First-principles data

We ran PBEsol ΔSCF on r²SCAN+rVV10 geometries on a C atom (in C6H16HfN2; bonded to 2 H, N and C; one of 2 alike) of the adsorbed product of the step O-H* + O-Hf(NEtMe)3* → (O)2Hf(NEtMe)2* + HNEtMe (earlier: Hf(NEtMe)4 binds at O-H and loses NEtMe as HNEtMe) on amorphous InGaZnO4 bearing 6.9 OH groups per square nanometer (coverage 0.86 per nm²) (remark: its lab check passed, but had no case like this; one small patch, and a learned potential made the glass; the surface is metastable, as it has a lower form; the product may have lower forms) and found that its EB(C 1s) (adsorbate-free surface E_vac = 0, calibrated to one experimental line) is 290.50 eV.
We ran r²SCAN+rVV10//rev-vdW-DF2 on the reaction Hf(CpH)(NH2)Cl2* → Hf(CpH)(NH2)Cl* + Cl* on Hf/N-terminated HfN(100) (remark: this method puts whole depositions too far uphill) and found that its reaction energy for separately adsorbed reactants and products is 0.02 eV.
When acidic Si–Ge hydrolysis (cluster: SiH(OH)2-GeH3, model for: SiGe, etchant: aq. H3O⁺) (3 further explicit waters, etchant at 1 mol/L, direct path with no adduct) is calculated with ωB97M-V/C-PCM//B3LYP-D4 (remark: this method missed its lab check; probably too high, as the hydronium must stay beside the bond; ωB97M-V's barriers for Ge and SiGe are far above those from measured etch rates), the ΔG‡ at 25 °C (maximum rise in G from the reactants or any prior minimum) is 138.5 kJ mol⁻¹ and the decadic logarithm of the Eyring–Polanyi rate per bond in s⁻¹ at 25 °C with etchant at 1 mol dm⁻³ is -11.5.
We ran rev-vdW-DF2 on CHC/Al-terminated Al3Ti(110) with an C precoverage of 10.7 nm⁻² (1.4 nm² cell) (remark: the surface itself rearranges; the layer rearranges into a higher form than its reference, and a lower one may exist; the layer has a lower arrangement that the search missed; may include a further rebuilding of the surface) and found that its nearest surface Al distance from adsorbate C is 1.97 angstrom, its nearest surface Ti distance from adsorbate C is 2.07 angstrom, its intramolecular C–C bond length of the adsorbed species is 1.49 angstrom and its intra-adsorbate C–H bond length is 1.09 angstrom.
When an In atom (with a share of the trapped electrons; neighbours O at 2.12, 2.19, 2.20 and 2.27 Å; nearest metal In at 2.77 Å; 3.79 Å from the defect) at interstitial H (charge -1; as a hydroxyl; nearest metals In at 2.4 Å, In at 2.5 Å, In at 2.5 Å, In at 2.6 Å and Ga at 3.0 Å) in amorphous In-Ga oxide (In:Ga = 2:1) is calculated with r²SCAN ΔSCF (remark: not checked against measurements; a learned potential made the glass; metals trap two of the electrons, and in HSE06 such forms are almost never as stable as charge +1; includes a lasting rearrangement of the glass; without the cell's charged background, about 0.2 eV higher per unit of positive charge), the In 3d core-level shift (CLS) from the mean In binding energy in the pristine film is -0.52 eV.
We ran r²SCAN on PBEsol geometries on Ta-site Pd impurity at the screw dislocation (b = 1/2⟨111⟩) in cubic Ta [Im-3m, cubic] (Burgers vector 1/2⟨111⟩, line along ⟨111⟩, one defect per 8.5 Å of line) (remark: this method missed its lab check; only the best place tried, as it's hardly bound or is repelled) and found that its defect–dislocation interaction energy, with attraction counted as positive is -0.06 eV.
When N on O's site next to a vacancy of Al in θ-Al2O3 [C2/m] (charge +1, spin 1/2, on the Al site with 4 O at a mean 1.77 Å and the O site with 3 Al at a mean 1.83 Å, about C1 symmetry, nucleus: Al with 6 O at 1.83 to 2.00 Å, 2.7 Å from the atom with the most spin) is calculated with DD-PBE0 on HSE06 geometries, the ²⁷Al quadrupolar coupling constant is 3.93 MHz and the site spin magnetisation (Voronoi-cell integration) is 0.014 electrons.
We ran PBEsol on a 2-atom tin cluster adsorbed on θ-TaN(0001) whose next N sites are all filled by NH (lowest heaped or upright form) (remark: an idealized termination) and found that its r_min(Sn-Sn) within the cluster is 2.81 angstrom, its minimum distance to surface N atoms is 2.15 angstrom, its net Bader charge of the cluster is 0.98 e, its cluster net spin magnetic moment from Hirshfeld analysis is 1.9 Bohr magnetons and its adhesion energy relative to the free cluster frozen in its supported geometry (positive = bound) is 1.28 eV.
We ran r²SCAN+rVV10 on the reaction Ge-Ge + H2 → Ge-H + H-Ge of one molecule with one Ge-Ge bond in non-crystalline GeSe (at one 2.7 Å bond picked for a low transition state, with the attacked Ge bonded to 3 Se and 1 Ge, and the leaving Ge to 2 Se and 2 Ge at angles of 101°, 113° and 127° to the bond, with the molecule beside it, before it reacts) (remark: a learned potential made the glass; other bonds change too) and found that its distance between the attacked and leaving Ge atoms is 2.73 angstrom, its distance between the attacked Ge and the attacking H of the molecule is 2.83 angstrom, its distance d(H–H) between the molecule's attacking atom and the atom being transferred is 0.76 angstrom and its separation between the departing germanium and the hydrogen being transferred is 2.84 angstrom.
We ran binary-encounter-Bethe (BEB) theory on G0W0 levels//ωB97X-D3(BJ) on gaseous Al(NEtMe)2 (name: bis(ethylmethylamido)aluminium) (remark: not checked against measurements) and found that its total electron impact ionisation cross-section at 8 eV is 0.0839 Å², its total electron impact ionisation cross-section at 10 eV is 0.991 Å², its total electron impact ionisation cross-section at 12 eV is 2.04 Å², its total electron impact ionisation cross-section at 15 eV is 4.75 Å², its total electron impact ionisation cross-section at 20 eV is 10.7 Å² and its total electron impact ionisation cross-section at 30 eV is 19.1 Å².
We ran r²SCAN+rVV10 on calcium and zirconium co-doped AlN, hexagonal BN-like polymorph with planarity enforced, 8.33% and 8.33% of cation sites respectively (clamped to the wurtzite phase's (0001) plane at 0% biaxial strain, one quasi-random Al40Ca4Zr4N48 cell) (remark: not checked against measurements) and found that its a-axis length is 3.207 angstrom and its unit-cell edge c is 4.560 angstrom.
We ran LAK on r²SCAN geometries on an In atom (bonded to 5 O and 1 H; to 5 O without the defect; 1.94 Å from the defect) at interstitial H (charge -1; as H on metal; nearest metals In at 1.9 Å, In at 1.9 Å, In at 2.3 Å, In at 3.0 Å and Zn at 3.6 Å) in amorphous In-Zn mixed oxide with a molar In-to-Zn ratio of 5:1 (remark: such values missed their lab check, which had only other elements; a learned potential made the glass; usually not the lowest form at this charge; the sign means little, as η is near 1) and found that its ¹¹⁵In NMR quadrupolar coupling parameter C_Q is -189 MHz.
When an O atom (bonded to 2 In and 2 Ga; 2.52 Å from the defect) at an O vacancy holding one H (charge +1; as H on metal; the missing O was bonded to 3 In and 1 Ga; nearest metals In at 2.1 Å, Ga at 2.2 Å, In at 2.2 Å, In at 2.5 Å and In at 3.4 Å) in amorphous In-Ga mixed oxide with a molar In-to-Ga ratio of 3:1 is calculated with r2SCAN (remark: such values missed their lab check; a learned potential made the glass), the nuclear quadrupole coupling constant C_Q of ¹⁷O is 1.80 MHz and the asymmetry parameter of the nuclear quadrupole interaction is 0.77.
When a complex of substitutional C on the O site and Li at an interstitial site in low quartz (SiO2) (net spin 0 μB at charge +3 and 1 μB at charge +2) is calculated with r2SCAN (remark: the same atoms are lower as another defect; one charge is never the lowest (negative U); the pair isn't bound at some charges; an unsure charge correction), the mass-weighted atomic displacement between the relaxed +3 and +2 charge states is 1.76 amu^½ Å and the largest atomic displacement between the +3 and +2 charge states is 0.19 angstrom.
When a C atom (bonded to 3 H and C; C-C 1.54 Å; one of 2 alike) of intact adsorbed AlEt3 on monoclinic HfO2(-111) fluorinated to 18.3 F atoms/nm² (coverage 0.76 per nm²) is calculated with r²SCAN ΔSCF on r²SCAN+rVV10 geometries (remark: its lab check passed, but had no case like this; the surface is metastable, as it has a lower form; partly dissociated, with a bond stretched by over 18%; a bond of the surface opens), the EB(C 1s) (adsorbate-free surface E_vac = 0, calibrated to one experimental line) is 290.31 eV.
When an O atom (bonded to 3 Ga; 3.00 Å from the defect) at an O vacancy holding one H (charge -1; as H on metal; the missing O was bonded to 1 In and 2 Ga; nearest metals Ga at 1.8 Å, In at 2.1 Å, Ga at 2.1 Å, Ga at 3.4 Å and Ga at 3.6 Å) in amorphous In-Ga mixed oxide with a molar In-to-Ga ratio of 1:5 is calculated with LAK on r²SCAN geometries (remark: such values missed their lab check; a learned potential made the glass; metals trap two of the electrons, and in HSE06 such forms are almost never as stable as charge +1), the nuclear quadrupole coupling constant C_Q of ¹⁷O is 4.30 MHz.